Within DFT-PBE, trigonal YbCrMnBi2 (P3m1, No. 156) (+3% isotropic strain within the (0001) plane) (remark: 4f moments left out) is found to have a total magnetic moment per atom of 0.10 Bohr magnetons per atom.
TiSnS4 (I-4) (+1.5% uniaxial strain along [001]) was studied in DFT (LDA), where its cell volume per atom equals 23.6 Å³/atom.
Within DFT-PBE, tetragonal MoWAl (I4mm, No. 107) is found to have an electronic density of states near the Fermi level (within about 0.2 eV) of 0.763 states/eV per atom and a Fermi velocity averaged over the Fermi surface of 3.548 10⁵ m/s.
Within PET-OMat-S (machine-learned potential), WTeO6 (P21) is found to have a cell volume per atom of 13.6 Å³/atom.